First-principles data

| formula | symmetry | case | functional | surface energy per unit area [J/m²] |
|---|---|---|---|---|
| YCuOSe | P4/nmm | (103) surface | DFT-r2SCAN | 0.8 |
| Cu₂MgSiTe₄(101) slab | No. 121 | - | DFT-PBEsol | 0.4 |